Calculated properties

In2GaAs3(100) surface (Imm2) (4.2 Å film) was studied in MACE-MPA-0 (machine-learned potential), where its surface energy σ equals 0.41 J m-2.
The (0001) surface of α-Ga2O3 (R-3c) (6.7 Å film) was studied in DFT-PBEsol, where its ⟨d_NN⟩ equals 1.868 angstrom, its film thickness t from the outermost nuclear positions equals 4.512 angstrom and its minimum distance between any two atoms equals 1.783 angstrom.
ordered Cd0.75Hg0.25S (Cm) was studied in DFT-r2SCAN, where its cell volume per atom equals 25.6 Å3/atom.
A sheet of GeSb2Te4 (R3m) (2 layers) was studied in DFT-r2SCAN (remark: doubtful), where its valence band maximum below the vacuum level equals 4.19 eV.
NbPS(001) surface (Immm) (12.0 Å film) was studied in DFT-PBE, where its DOS near E_F (about ±0.2 eV) equals 0.312 states/eV per atom.
Within rev-vdW-DF2, Fe2AsI (P4mm) is found to have a cell volume per atom of 19.7 Å3/atom.
Within PBE0, ordered In0.625Ga0.375Te0.25Se0.25S0.5 (P3m1) is found to have a calculated electronic band gap of 1.22 eV.
Within DFT (LDA), GaPb2Sn2(100) surface (P2/c) (6.1 Å film) is found to have an electron work function of 3.79 eV.
ordered Na0.5Li0.5Ag4Cl5 (P-1) was studied in DFT-PBE, where its ρ equals 4.763 g/cm^3, its ⟨d_NN⟩ equals 2.734 angstrom, its lattice parameter along the a axis equals 6.828 angstrom, its unit-cell parameter b equals 7.925 angstrom, its c equals 8.808 angstrom and its mean Na–neighbor distance (6 nearest neighbors) equals 2.826 angstrom.
CoNiGeSi(100) surface (P21) (13.7 Å film) was studied in r2SCAN+rVV10, where its DOS near E_F (about ±0.2 eV) equals 0.520 states/eV per atom.
A 2D slab of CuSnO2 (P4mm) (3 layers) was studied in DFT (LDA) (remark: doubtful), where its cleavage energy E_cl equals 0.44 J m-2.
A neutral C vacancy defect (Vac_{C}) in Re2C (P63/mmc) (24-atom cell, C-rich) was studied in PET-OMAD-S (machine-learned potential), where its formation energy E_f equals 1.66 eV.
Zn substituting for Ag (Zn_{Ag}) (site 3 of 4) in AgAl (Pm) (under +1.5% of biaxial strain in the (001) plane, 25% Zn) was studied in DFT-PBEsol (remark: doubtful: the k-mesh, or the interpolation on it, may be too coarse), where its DOS near E_F (about ±0.4 eV) equals 0.345 states/eV per atom.
A 2D slab of antimony(III) bromide (SbBr3) (C2/m) (2 layers) was studied in PBE+D3(BJ), where its valence band maximum below the vacuum level equals 6.61 eV.
Within DFT-PBEsol, the (11-20) surface of wurtzite CdSe (P63mc) (8.6 Å film) is found to have a calculated E_g^dir of 1.557 eV. Experimentally, bulk CdSe (wurtzite, P63mc) has a band gap of 1.75 eV (298 K).
Within DFT-r2SCAN, ThCo2 (P6/mmm) is found to have a ρ of 11.02 g/cm^3, a ⟨d_NN⟩ of 2.524 angstrom and a mean Co–neighbor distance (3 nearest neighbors) of 2.287 angstrom.
Within DFT-PBEsol, a neutral B-on-Zn antisite in Mg6Zn2BN (P4/mmm) (40-atom cell, from the pure elements) (remark: doubtful: it includes the strain energy of another functional's geometry) is found to have a formation energy E_f of 1.98 eV.
ordered Cu3Sn0.5Si0.25Ge0.25 (Fmm2) was studied in DFT-PBE, where its cell volume per atom equals 13.6 Å3/atom.
Within SevenNet-l3i5 (machine-learned potential), Al3VO6 (R-3) is found to have an elastic tensor component C44 of 95.27 GPa, a frequency of the highest optical mode at Γ in the computed cell of 755.4 1/cm, a polycrystalline Poisson's ratio ν (Hill average) of 0.299, a longitudinal wave speed c_L in a polycrystal of 9.412 km/s, a v_t (polycrystal) of 5.038 km/s and a θ_D from the mean sound velocity of 798.2 K.
Within DFT-PBE, Nb substituting for Ti in HfTiC2 (R-3m) (1 in 7) is found to have a substitution energy E_sub of 0.06 eV.
NaLiSiH6(110) surface (F-43m) (5.0 Å film) was studied in PBE+D3(BJ), where its valence band maximum below the vacuum level equals 4.96 eV.
TiCoSi(10-10) surface (P-62m) (15.5 Å film) was studied in DFT-PBEsol, where its electron work function equals 3.96 eV.
Within DFT-PBEsol, ordered Hf0.5Ti0.5Si2(001) surface (P2/c) (4.2 Å film) (remark: doubtful) is found to have a DOS near E_F (about ±0.2 eV) of 0.425 states/eV per atom.
Within DFT-PBEsol, S substituting for B (site 2 of 4) in WMoB4 (R3m) (1 in 16) (remark: doubtful: it includes the strain energy of another functional's geometry) is found to have a substitution energy E_sub of 2.27 eV.
A sheet of SnO was studied in DFT-HSE06 (remark: doubtful: the cells may differ in a second way, such as a distortion that only some of them made, so their differences needn't come from the stated change), where its calculated electronic band gap equals 3.71 eV.
Within DFT-r2SCAN, O substituting for N (O_{N}) (site 2 of 6) in ordered Sc0.5Al0.5N (P3m1) (1 in 18) is found to have a lattice parameter along the a axis of 3.297 angstrom, a c of 15.69 angstrom, an average distance from the dopant site to its 4 nearest neighbors of 2.015 angstrom and a relative variation of the volume per atom of -0.595 %.
Neutral antisite As on the P sublattice (As_{P}) in SrPd2AsP (I4mm) (25-atom cell) was studied in DFT-r2SCAN, where its DOS near E_F (about ±0.4 eV) equals 0.399 states/eV per atom.
WMoS2Se2 (Pm) was studied in PET-OMAD-S+D3(BJ) (machine-learned potential), where its K_0 equals 76 GPa.
Within LDA+U, N substituting for O (N_{O}) (next to 3 Ga) in AlGaZnO4 (R3m) (6.25% N) is found to have a total spin magnetic moment of the cell of 1 μB and a largest local magnetic moment (spin contribution) of 0.498 μB.
Within DFT (LDA), Cd substituting for Ga (Cd_{Ga}) in Ti2GaAs3 (P-6m2) (1 in 4) is found to have a substitution energy E_sub of -0.27 eV.
ordered HfSe1.5S1.5 (Pm) was studied in PBE+D3(BJ), where its lattice parameter along the a axis equals 5.200 angstrom, its unit-cell parameter b equals 3.644 angstrom, its c equals 9.106 angstrom, its ρ equals 6.694 g/cm^3, its ⟨d_NN⟩ equals 2.449 angstrom and its interaxial angle β in the conventional cell equals 97.25 degrees.
Within DFT (LDA), the (100) facet of hafnium silicon selenide (HfSiSe) (P4/nmm) (7.2 Å film) (remark: doubtful: it includes the strain energy of another functional's geometry) is found to have a surface energy σ of 1.80 J m-2.